r²SCAN with HSE06 band edges gives ruthenium on the gallium site (Ru_Ga) in ordered Ga₀.₁₂₅Al₀.₈₇₅N (Cm, #8) (an ordered alloy, with the pure elements as reservoirs) (remark: not checked against measurements) a defect formation energy at mid-gap of 4.63 eV and a thermodynamically stable charge state at EF = E_VBM + Eg/2 of 1 e.